Computed values

RPBE//rev-vdW-DF2 predicts that the reaction Cu(dmap)2* → Cu(dmap)* + dmap* on Al-terminated θ-CuAl2(001) precovered with 3.8 CH3 per nm² (1.83 nm² cell, dmap: 1-dimethylamino-2-propoxide) (remark: the saddle has no imaginary mode on a rigid slab; the surface itself rearranges; the layer rearranges into a higher form than its reference, and a lower one may exist; the search may have missed a lower arrangement of the layer) has an ETS relative to the gas-phase reactant of -1.46 eV.